DFT results

GaP3O9(0 1 0) surface (P21/c), top layer O, then PO; r2SCAN; E − E_VBM of occupied surface states 0.93 eV; depth of empty surface states below the conduction band minimum 0.21 eV; direction-averaged surface stress (tensile positive) 1.0 N/m
PdGeS3 (C2/m), substitutional fluorine on the sulfur site, Wyckoff site 4i, x = 0.13, y = 0, z = 0.97; r²SCAN+rVV10 with HSE06 band edges; free-to-bound emission linewidth at 300 K (hole capture in charge state 0) 0.46 eV
ErAu (Pm-3m), (110) surface, ending in ErAu over ErAu; r2SCAN; displacement of surface gold atoms away from the middle of the slab -0.21 Å; displacement of surface erbium atoms away from the middle of the slab 0.04 Å
calcium nickel germanide CaNi2Ge2 (I4/mmm), (1 0 1) facet, top layer a half layer of Ca, then Ni; r2SCAN; displacement of surface calcium atoms away from the middle of the slab -0.25 Å
SbO(AsO4) (P212121), vacancy on the antimony sublattice; r²SCAN with HSE06 band edges; number of singly occupied orbitals in the +3 charge state 2; number of singly occupied orbitals in the +2 charge state 1; number of singly occupied orbitals in the +1 charge state 0.00; number of singly occupied orbitals in the 0 charge state 1; number of singly occupied orbitals in the -1 charge state 0.00; number of singly occupied orbitals in the -2 charge state 1
Ca3AsN(1 0 0) surface (Pnma), top layer Ca, then CaAsN, from the bulk band edges; HSE06; conduction band minimum below the vacuum level 0.40 eV
nickel rhodium telluride Ni2RhTe6 (P-31m), (2-1-12) facet, top layer 3 Te, then Ni2Rh; r²SCAN+rVV10; displacement of surface tellurium atoms away from the middle of the slab 0.02 Å
BaTe (P63/mmc), interstitial H; r²SCAN+rVV10 with HSE06 band edges; transition level (-1/+1) above E_v 0.73 eV; transition level (-1/+1) below E_c 1.28 eV